Simulation summary

We ran r2SCAN+rVV10 on S diffusion along the coherent interface of Cu(111) with two sheets of h-BN (coincidence-site match of 1:1 surface cells, θ = 0°, BN strain 0.7%, 0.7%) (remark: the same calculation in r2SCAN missed its lab check; an idealized interface) and found that its S_Cu–V_Cu pair migration barrier along [$\bar{1}$01] is 0.55 eV, its S_Cu–V_Cu pair migration barrier along [1$\bar{2}$1] is 0.55 eV, its E$_{m}$ of the S interstitial/interstitialcy along [$\bar{1}$01] is 0.07 eV and its E$_{m}$ of the S interstitial/interstitialcy along [1$\bar{2}$1] is 0.07 eV.
When S diffusion along the coincidence interface of Cu(111) with Ta-terminated trigonal Ta2N(0001) (matched at 13:9 surface cells, rotated by 13.9°, Ta2N strained by -1.2% and -1.2%) is calculated with r2SCAN (remark: this method missed its lab check; an idealized interface), the S_Cu–V_Cu pair migration barrier along [$\bar{1}$01] is 1.71 eV and the S_Cu–V_Cu pair migration barrier along [1$\bar{2}$1] is 1.71 eV.